- orthorhombic Ca3Al2Ge2 (space group Immm, no. 71), V_Ca⁰ (12-fold site), supercell size: 35 atoms: PBE mean outward shift of the defect site's first shell of neighbours -0.010 Å, largest shift of a host atom 0.104 Å
- BaSrTi2O6 (space group Imm2): PBE energy of mixing from BaTiO3 and SrTiO3 in the Amm2 structure 9.378 meV/atom